Computed values

[rev-vdW-DF2] PbGeS2 (P21/m): net magnetic moment = 0.00 μB per atom